Computed values

At the HSE06 on r2SCAN geometries level, an O atom (bonded to 3 Zn; 3.10 Å from the defect) at an O vacancy (charge 0; the missing O was bonded to 1 Ga and 3 Zn; nearest metals Ga at 1.6 Å, Zn at 1.7 Å, Zn at 1.8 Å, Zn at 2.7 Å and Zn at 3.0 Å) in amorphous In-Ga-Zn-O (In:Ga:Zn = 1:3:6) (remark: such values missed their lab check; a learned potential made the glass) shows a ¹⁷O C_Q of 5.45 MHz. According to LAK on r2SCAN geometries, an O atom (bonded to 2 Ga and 1 Zn; 3.02 Å from the defect) at an O vacancy holding one H (charge +1; as H on metal; the missing O was bonded to 2 Ga and 1 Zn; nearest metals Ga at 1.8 Å, Zn at 2.1 Å, Ga at 2.8 Å, Zn at 2.9 Å and Ga at 3.2 Å) in a-GaZnO (Ga:Zn = 1:1) (remark: such values missed their lab check; a learned potential made the glass) has a ¹⁷O C_Q of 5.47 MHz. At the LAK on r2SCAN geometries level, an O atom (bonded to 2 In, 1 Ga and 1 Zn at 2.06 to 2.17 Å) in amorphous In-Ga-Zn-O (In:Ga:Zn = 2:1:2) (sample 7, generated by quenching, no defect introduced) (remark: such values missed their lab check; a learned potential made the glass) shows a ¹⁷O C_Q of -2.88 MHz. At the LAK on r2SCAN geometries level, an O atom (bonded to 2 Ga and 1 Zn at 1.89 to 1.94 Å) in a-GaZnO (Ga:Zn = 5:1) (sample 6, generated by quenching, no defect introduced) (remark: such values missed their lab check; a learned potential made the glass) shows a ¹⁷O C_Q of 4.59 MHz. At the LAK on r2SCAN geometries level, an O atom (bonded to 3 Ga; 3.33 Å from the defect) at an O vacancy (charge 0; the missing O was bonded to 1 In, 1 Ga and 1 Zn; nearest metals In at 2.3 Å, Zn at 2.3 Å, Ga at 2.6 Å, Ga at 2.6 Å and Zn at 3.2 Å) in amorphous In-Ga-Zn-O (In:Ga:Zn = 1:4:1) (remark: such values missed their lab check; a learned potential made the glass; it may ionize in a larger cell; includes a lasting rearrangement of the glass) shows a ¹⁷O C_Q of 3.38 MHz. At the LAK on r2SCAN geometries level, an O atom (bonded to 3 In and 1 Ga; to 2 In and 1 Ga without the defect; 2.65 Å from the defect) at interstitial H (charge -1; as H on metal; nearest metals In at 1.9 Å, In at 2.2 Å, Ga at 2.9 Å, Zn at 2.9 Å and In at 3.1 Å) in amorphous In-Ga-Zn-O (In:Ga:Zn = 10:1:1) (remark: such values missed their lab check; a learned potential made the glass; usually not the lowest form at this charge) shows a ¹⁷O C_Q of 2.34 MHz. At the r2SCAN meta-GGA level, an O atom (bonded to 2 Ga and 2 Zn; to 2 Ga and 1 Zn without the defect; 2.26 Å from the defect) at an O vacancy with one H 3.0 Å away (charge -1; as H on metal; the missing O was bonded to 2 Ga and 1 Zn; the metals nearest to the vacant site are Zn at 1.8 Å, In at 2.0 Å, In at 2.5 Å, Ga at 3.3 Å and Ga at 3.5 Å) in amorphous In-Ga-Zn-O (In:Ga:Zn = 2:3:1) (remark: such values missed their lab check; a learned potential made the glass; metals trap two of the electrons, and in HSE06 such forms are almost never as stable as charge +1; includes a lasting rearrangement of the glass) shows a ¹⁷O C_Q of -1.24 MHz and an EFG asymmetry parameter η of 0.61. At the LAK on r2SCAN geometries level, an O atom (bonded to 1 In and 2 Ga; 3.98 Å from the defect) at an O vacancy with one H 3.4 Å away (charge +1; as H on metal; the missing O was bonded to 1 In and 3 Ga; the metals nearest to the vacant site are Ga at 1.8 Å, Ga at 2.0 Å, Ga at 2.2 Å, In at 2.7 Å and Ga at 3.3 Å) in amorphous In-Ga oxide (In:Ga = 1:2) (remark: such values missed their lab check; a learned potential made the glass) shows a ¹⁷O C_Q of 5.43 MHz. At the LAK on r2SCAN geometries level, an O atom (bonded to 3 Ga at 1.93 to 1.99 Å) in a-InGaO (In:Ga = 1:5) (sample 8, generated by quenching, no defect introduced) (remark: such values missed their lab check; a learned potential made the glass) shows a ¹⁷O C_Q of 4.05 MHz. At the r2SCAN with semicore states level, an O atom (bonded to 2 Ga and 1 Zn at 1.87 to 1.96 Å) in a-GaZnO (Ga:Zn = 2:1) (sample 6, generated by quenching, no defect introduced) (remark: such values missed their lab check; a learned potential made the glass) shows a ¹⁷O C_Q of 5.28 MHz. At the r2SCAN meta-GGA level, an O atom (bonded to 1 Ga and 3 Zn; 3.56 Å from the defect) at interstitial H (charge +1; as a hydroxyl; nearest metals Zn at 2.3 Å, Zn at 2.3 Å, Zn at 2.5 Å, Zn at 2.6 Å and Zn at 2.6 Å) in a-GaZnO (Ga:Zn = 1:5) (remark: such values missed their lab check; a learned potential made the glass; the sign means little, as η is near 1) shows a ¹⁷O C_Q of -2.47 MHz and an EFG asymmetry parameter η of 0.97. According to r2SCAN meta-GGA, an O atom (neighbours Ga at 1.86 Å (which has 4 O), In at 2.11 Å (5 O), In at 2.11 Å (5 O); 2.7 Å from the defect) at an O vacancy holding two H (charge 0; as two H on metals; the missing O was bonded to 2 In, 1 Ga and 1 Zn; nearest metals In at 2.0 Å, Ga at 2.3 Å, Zn at 2.6 Å, In at 2.6 Å and Zn at 3.5 Å) in amorphous InGaZnO₄ with a low mass density of 4.75 g cm⁻³ (remark: such values missed their lab check; a learned potential made the glass; includes a lasting rearrangement of the glass) has a ¹⁷O C_Q of 5.42 MHz and an EFG asymmetry parameter η of 0.56. At the LAK on r2SCAN geometries level, an O atom (bonded to 1 In and 2 Ga; 3.89 Å from the defect) at an O vacancy holding one H (charge -1; as H on metal; the missing O was bonded to 4 In; nearest metals In at 2.1 Å, In at 2.2 Å, In at 2.3 Å, In at 2.4 Å and Ga at 2.7 Å) in a-InGaO (In:Ga = 2:1) (remark: such values missed their lab check; a learned potential made the glass; it may ionize in a larger cell; metals trap two of the electrons, and in HSE06 such forms are almost never as stable as charge +1) shows a ¹⁷O C_Q of 4.26 MHz. According to LAK on r2SCAN geometries, an O atom (bonded to 3 In and 1 Zn; 1.65 Å from the defect) at interstitial H (charge -1; as a hydroxyl; nearest metals In at 2.4 Å, In at 2.5 Å, Zn at 2.6 Å, In at 2.7 Å and In at 2.8 Å) in a-InZnO (In:Zn = 2:1) (remark: such values missed their lab check; a learned potential made the glass; it may ionize in a larger cell; metals trap two of the electrons, and in HSE06 such forms are almost never as stable as charge +1; includes a lasting rearrangement of the glass) has a ¹⁷O C_Q of -2.57 MHz. According to r2SCAN meta-GGA, an O atom (bonded to 1 In, 1 Ga and 2 Zn; 3.22 Å from the defect) at an O vacancy holding two H (charge +2; as one H on metal and a hydroxyl; the missing O was bonded to 2 In and 2 Zn; nearest metals Zn at 1.9 Å, In at 2.2 Å, In at 2.5 Å, Zn at 2.6 Å and Ga at 3.3 Å) in amorphous In-Ga-Zn oxide (In:Ga:Zn = 1:1:2) (remark: such values missed their lab check; a learned potential made the glass) has a ¹⁷O C_Q of 1.86 MHz and an EFG asymmetry parameter η of 0.41. According to r2SCAN with semicore states, an O atom (bonded to 4 Zn at 1.94 to 2.10 Å) in a-GaZnO (Ga:Zn = 1:2) (sample 3, generated by quenching, no defect introduced) (remark: such values missed their lab check; a learned potential made the glass) has a ¹⁷O C_Q of -2.01 MHz.